DFT results

compound	system	method	remark	result
a-Y2Si2O7	one H2O molecule, one amorphous cell, at the diffusion path's bottleneck, nearest atom 1.81 Å from its center in the gas-free matrix, minimum penetrant–matrix distance H–O 1.35 Å	transition-state theory on r²SCAN+rVV10	not checked against measurements; a learned potential made the glass; bonds of the glass change; for the intact gas, which may also react with the glass; the gas reacts beyond the saddle; a lower path may be missing; uncertain by an order of magnitude or more; a real film may be far more permeable	log_10 of the 200 °C dilute-gas permeability through that cell, expressed in mol s⁻¹ m⁻¹ Pa⁻¹ -35.1; log_10 of the 400 °C dilute-gas permeability through that cell, expressed in mol s⁻¹ m⁻¹ Pa⁻¹ -29.6; log_10 of the 900 °C dilute-gas permeability through that cell, expressed in mol s⁻¹ m⁻¹ Pa⁻¹ -23.9
a-SiCN:H with 21 at.% H (modeled as Si46N32C26H28)	one HCl molecule, at one cell's bottleneck, in a ring of 10 Si, 6 C and 4 N atoms, centred 1.77 Å from the nearest atom of the undisturbed glass, closest contact H to H 1.42 Å	transition-state theory on r²SCAN+rVV10	not checked against measurements; the glass is a bond-switching model; may hold only below about 10^2 Pa; for the intact gas, which may also react with the glass; uncertain by an order of magnitude or more; a real film may be far more permeable	log_10 of the 25 °C dilute-gas permeability through that cell, expressed in mol s⁻¹ m⁻¹ Pa⁻¹ -30.0